crystal, space group, theory, hole effective mass in the ab plane [m0], "m*h,∥c [m0]"
trigonal indium chromium tin chloride InCrSnCl6, P312, r2SCAN+U+rVV10, 1.4, 3.4